compound, system, method, remark, "vacuum level (VL) shift due to the adsorbate, referenced to the adsorbate-free surface [eV]"
low-cristobalite SiO₂ (101) facet terminated by single silanols at 4.9/nm², "reacted PF5 (split into F4HOP (with OH from the slab, with no bond to the surface) and F (on Si)), 0.61 nm⁻² coverage", r²SCAN on r²SCAN+rVV10 geometries, other products may be lower, 0.36